ωB97M-V//ωB97X-D3(BJ) run on gaseous Ru(MeCp)(NH2), name: amido(methylcyclopentadienyl)ruthenium (remark: not checked against measurements) finished: vertical IP = 7.00 eV, AIE = 6.82 eV, adiabatic EA = 0.19 eV, E(neutral) − E(anion) at the anion's equilibrium geometry = 0.30 eV
B2GP-PLYP-D3(BJ)//ωB97X-D3(BJ) run on gaseous P(CF3), name: (trifluoromethyl)phosphorus (remark: not checked against measurements) finished: vertical IP = 10.59 eV, adiabatic ionization energy (rearranged cation) = 8.18 eV, electron affinity at the fixed neutral geometry = 1.59 eV, adiabatic EA = 1.77 eV, E(neutral) − E(anion) at the anion's equilibrium geometry = 1.91 eV
CCSD(T)//ωB97X-D3(BJ) run on gaseous ZrOBr, name: bromooxozirconium (remark: not checked against measurements) finished: vertical IP = 7.15 eV, AIE = 7.12 eV, adiabatic EA = 1.75 eV, E(neutral) − E(anion) at the anion's equilibrium geometry = 1.78 eV
ωB97M-V//ωB97X-D3(BJ) run on gaseous C2F3Br, name: bromotrifluoroethylene finished: vertical IP = 9.80 eV, AIE = 9.40 eV
r2SCAN-D4//ωB97X-D3(BJ) run on gaseous BCl2(dmp), name: dichloro(3-dimethylaminopropyl)borane (remark: not checked against measurements) finished: vertical IP = 9.13 eV, AIE = 8.48 eV
B2GP-PLYP-D3(BJ)//ωB97X-D3(BJ) run on gaseous Ir(CO)(NH3), name: ammine(carbonyl)iridium (remark: not checked against measurements) finished: vertical IP = 7.72 eV, AIE = 7.69 eV
r2SCAN-D4//ωB97X-D3(BJ) run on gaseous Bi(NMe2)2, name: bis(dimethylamido)bismuth (remark: not checked against measurements) finished: vertical IP = 6.35 eV, AIE = 6.06 eV, electron affinity at the fixed neutral geometry = 0.78 eV, adiabatic EA = 1.19 eV, E(neutral) − E(anion) at the anion's equilibrium geometry = 1.37 eV
B2GP-PLYP-D3(BJ)//ωB97X-D3(BJ) run on gaseous Zn(SiH3)2, name: bis(silyl)zinc (remark: not checked against measurements) finished: vertical IP = 8.73 eV, AIE = 8.17 eV, adiabatic EA = 0.35 eV, E(neutral) − E(anion) at the anion's equilibrium geometry = 1.04 eV